Computed values

O atom in an interstitial site of the asymmetric 77° (9 5̄ 4̄ 3̄)/(3̄ 8 5̄ 7̄) GB in hcp Ru, ML-potential energy ranking 10 of 116 (1 = lowest energy), solute loading 1.09 atoms per nm²
functional: DFT (r2SCAN)
nearest-neighbour O–Ru spacing (minimum): 2.00 Å
q_Bader(O solute): -1.00 e
volume of the O solute's Voronoi cell: 10.8 Å³